With r2SCAN meta-GGA, we obtain for Ga₃NiCo₂ (P4/mmm) a bulk elastic modulus of 178 GPa.
Calculations on C₁₂H₁₄Cl₂I₄N₂Pb (P2₁/c) with r²SCAN+rVV10 yield a bulk elastic modulus of 12 GPa.
Calculations on Ba3CrS5 (P63/mcm) with r2SCAN meta-GGA yield a bulk elastic modulus of 46 GPa.
With r2SCAN meta-GGA, we obtain for LiClO₄·H₂O (C2/c) a bulk elastic modulus of 29 GPa.
With r2SCAN meta-GGA, we obtain for L10 GaMn (P4/mmm) a bulk elastic modulus of 101 GPa.
With r2SCAN meta-GGA, we obtain for GaMoNbC (P3̄m1) a bulk elastic modulus of 196 GPa.
With r2SCAN meta-GGA, we obtain for DyFe6Ga6 (Immm) a bulk elastic modulus of 127 GPa.
With r2SCAN meta-GGA, we obtain for AlIrTi₂ (F4̄3m) a bulk elastic modulus of 180 GPa.